DFT results

| Formula | Space group | System | Method | Seebeck coefficient at 900 K and a carrier concentration of 1e+18 cm⁻³ [μV K⁻¹] | Seebeck coefficient at 900 K and a carrier concentration of 1e+19 cm⁻³ [μV K⁻¹] | Seebeck coefficient at 900 K and a carrier concentration of 1e+20 cm⁻³ [μV K⁻¹] | Seebeck coefficient at 900 K and a carrier concentration of 1e+21 cm⁻³ [μV K⁻¹] |
|---|---|---|---|---|---|---|---|
| HgP2 | Pna21 | p-type carriers | HSE06 + spin-orbit coupling | 729 | 531 | 337 | 164 |